Calculated properties

1. K1 S8 [No. 119]: DFT-PBEsol electronic DOS in a window of about ±0.2 eV centered on the Fermi energy 0.437 states/eV per atom
2. B1 In1 Nb1 Ti2 [No. 123], lattice parameters set to HfTi₂InB values: HISS electronic DOS in a window of about ±0.2 eV centered on the Fermi energy 0.531 states/eV per atom